DFT results

We ran r2SCAN+U on kotoite-type manganese orthoborate and found that its main component Vzz of the EFG tensor at B is 2.80 ×10²¹ V/m², its asymmetry parameter η of the B EFG tensor is 0.04, its magnitude of e²qQ/h at the B site is 2.75 MHz and its highest pure quadrupole resonance frequency of boron is 1.37 MHz.
We ran r²SCAN on HoAuIn [P-62m] and found that its main component Vzz of the EFG tensor at In is -6.64 ×10²¹ V/m², its asymmetry parameter η of the In EFG tensor is 0.51, its magnitude of e²qQ/h at the In site is 124 MHz and its highest pure quadrupole resonance frequency of indium is 20.2 MHz.